r2SCAN+U run on TiCaF6 (space group R-3) finished: magnetic moment per atom = 0.00 μB per atom
DFT (r2SCAN) run on LiNaO (space group P-62m) finished: calculated band gap Eg = 4.31 eV
DFT (r2SCAN) run on NbCoSn (space group F-43m) finished: bulk modulus = 169 GPa
r2SCAN+rVV10 run on MoTa2SnS6 (space group P6322) finished: formation energy from the elements = -1.07 eV atom⁻¹